Calculated properties

1. ZrCp(NMe2)3 adsorbed on hydroxylated monoclinic HfO2(-111), with 2.3 terminal OH, 2.3 bridging OH and 2.3 H2O per nm², intact molecule, surface coverage 0.76 nm^-2: HSE06-D3//r²SCAN+rVV10 (remark: not checked against measurements) adsorbate binding energy Eb (more negative = stronger binding) -1.16 eV
2. H2 adsorbed on fluorinated bixbyite In2O3(111) with 10.1 F per nm², intact molecule, surface coverage 0.56 nm^-2: ωB97M-V//r²SCAN+rVV10 (remark: not checked against measurements; one of several forms of this termination) adsorbate binding energy Eb (more negative = stronger binding) -0.19 eV
3. atomic H adsorbed on fluorinated α-Al2O3(0001), with 15.3 bridging F per nm², adsorbate loading of 0.73 per nm²: rev-vdW-DF2//r²SCAN+rVV10 (remark: not checked against measurements) adsorbate binding energy Eb (more negative = stronger binding) -0.05 eV, E(adsorbate/surface) − E(surface) − ½E(H2) 2.38 eV
4. SiPh(OMe)3 adsorbed on α-cristobalite SiO2(101) with 2.4 OSiMe3 and 2.4 OH per nm², coverage 0.61 per nm², intact: HSE06-D3//r²SCAN+rVV10 (remark: not checked against measurements; one of several forms of this termination) adsorbate binding energy Eb (more negative = stronger binding) -0.87 eV
5. HCl adsorbed on Al-terminated RuAl(100) precovered with 20.5 O per nm², 1.07 nm² cell: rev-vdW-DF2 (remark: this method missed its lab check on clean surfaces; the surface itself rearranges; the layer has a lower arrangement that the search missed; may include a further rebuilding of the surface) adsorption energy ΔE_ads (exothermic negative) -0.37 eV, change in E_ads with respect to the pristine surface (positive = less strongly bound) -0.08 eV
6. pyrrole adsorbed on bare W(110), intact molecule, surface coverage 0.88 nm^-2: vdW-DF2 (remark: the same calculation in r2SCAN+rVV10 missed its lab check) adsorbate binding energy Eb (more negative = stronger binding) -0.91 eV
7. Cr(CO)6 on mono-Cl-terminated Si(100)-(2×1), both dimer atoms carrying one Cl each, intact molecule, surface coverage 0.85 nm^-2: HSE06-D3//r²SCAN+rVV10 (remark: not checked against measurements) adsorbate binding energy Eb (more negative = stronger binding) -0.36 eV
8. Rh(111) with adsorbed CH3CH2CHCH2: optB88-vdW//rev-vdW-DF2 (remark: the same calculation in rev-vdW-DF2 missed its lab check) adsorption energy ΔE_ads (exothermic negative) -1.29 eV, formation energy referenced to gas-phase CH4 and H2 2.15 eV
9. Mo(N(CH3)2)4 adsorbed on Mo(110) precovered with 9.1 NH per nm², supercell area of 1.75 nm²: r²SCAN+rVV10//rev-vdW-DF2 (remark: the same calculation in rev-vdW-DF2 missed its lab check on clean surfaces; the layer rearranges into a higher form than its reference, and a lower one may exist) adsorption energy ΔE_ads (exothermic negative) -1.79 eV
10. CH3NCH2/ε-TaN(10-11) (N-terminated surface): optB88-vdW//rev-vdW-DF2 (remark: the same calculation in rev-vdW-DF2 missed its lab check) adsorption energy ΔE_ads (exothermic negative) -3.27 eV, formation energy referenced to gas-phase CH4, NH3 and H2 -0.22 eV
11. CH3CHO adsorbed on Al/Rh-terminated RhAl(110): optB88-vdW//rev-vdW-DF2 (remark: the same calculation in rev-vdW-DF2 missed its lab check) adsorption energy ΔE_ads (exothermic negative) -1.07 eV, formation energy referenced to gas-phase CH4, H2O and H2 1.42 eV
12. HfCp(NMe2)3 adsorbed on hydroxylated rutile SnO2(110), with 4.7 terminal OH and 4.7 bridging OH per nm², intact molecule, surface coverage 0.78 nm^-2: HSE06-D3//r²SCAN+rVV10 (remark: not checked against measurements; the gap nearly closes, so it's sensitive to the cell and method; depends on the slab's thickness; at best metastable, as a reacted form is lower in r2SCAN+rVV10) adsorbate binding energy Eb (more negative = stronger binding) -1.01 eV